## La3Pd6Zn2Al, (10-10)-oriented film, ~10 Å thick, indexed on the ordered crystal's axes, outermost La replaced by Y
AM05 results
remark: doubtful: the cells may differ in a second way, such as a distortion that only some of them made, so their differences needn't come from the stated change
electron work function: 3.71 eV

## Rb4Hg2O [C2/m], (110) surface, 4.1 Å film
DFT-r2SCAN results
electron work function: 2.11 eV